Calculated properties

Q: What does DFT-HSE06 give for Al on Si's site next to B on C's site in 3C-SiC (F-43m) (in its lowest form at each charge) (remark: the pair may not be bound; not checked against measurements)?
A: The thermodynamic transition level ε(-1/-2) relative to the valence band maximum at a hydrostatic volumetric strain of -1.5% is 2.063 eV, the thermodynamic transition level ε(-1/-2) relative to the valence band maximum at a hydrostatic volumetric strain of +1.5% is 2.032 eV, the charge transition level ε(-1/-2) relative to the VBM at -2% biaxial strain in the (001) plane, most favorable defect orientation is 2.009 eV, the charge transition level ε(-1/-2) relative to the VBM at +2% biaxial strain in the (001) plane, most favorable defect orientation is 1.881 eV, the (-1/-2) charge transition level above the VBM at -1% strain under uniaxial stress along [110], most favorable defect orientation is 2.016 eV and the (-1/-2) charge transition level above the VBM at +1% strain under uniaxial stress along [110], most favorable defect orientation is 2.023 eV.